First-principles data

| Formula | System | Method | Remark | Result |
|---|---|---|---|---|
| bare Si(100), with buckled dimers (p(2×2)) | C atom (bonded to 3 H and S) of intact adsorbed MeSH, coverage 0.85 per nm² | r2SCAN+rVV10 | at best metastable, as a reacted form is lower | d(C–H) 1.09 Å; d(C–S) 1.81 Å; height relative to the topmost heavy atom of the surface before adsorption 1.7 Å |
| α-cristobalite SiO2(101) surface with 4.9 single silanol groups per nm² | C atom (in C2H6GaO3; bonded to 3 H and Ga) of the adsorbed product of the step O-GaMe2* + O3 → O-GaMe(CH2-OOOH)* (earlier: GaMe3 binds at O-H and loses Me as CH4), coverage 0.61 per nm² | r2SCAN+rVV10 | the product may have lower forms | d(C–H) 1.09 Å; d(C–Ga) 1.94 Å; height relative to the topmost heavy atom of the surface before adsorption 1.7 Å |
| pristine Rh(111) | C atom (in C4H9S; bonded to 2 H, C and S) of reacted BuSH (split into C4H9S (on Rh) and H (on Rh)), coverage 1.01 per nm² | r2SCAN+rVV10 | other products may be lower | d(C–H) 1.09 Å; internuclear distance of the carbon-carbon bond 1.52 Å; d(C–S) 1.85 Å; height relative to the topmost heavy atom of the surface before adsorption 3.4 Å |
| clean RuAl(110) surface | C atom (bonded to H, 2 C and Ru; one of 8 alike) of intact adsorbed RuCp2, coverage 1.00 per nm² | r2SCAN+rVV10 | at best metastable, as a reacted form is lower | d(C–H) 1.08 Å; internuclear distance of the carbon-carbon bond 1.43 Å; d(C–Ru) 2.17 Å; height relative to the topmost heavy atom of the surface before adsorption 6.1 Å |